DFT results

Sc3TiMnP5 (P-6m2) by r²SCAN+rVV10 -> atomic volume 17.1 Å³ per atom
WPtSe<sub>4</sub> (P2<sub>1</sub>/m) by r²SCAN+rVV10 -> atomic volume 21.5 Å³ per atom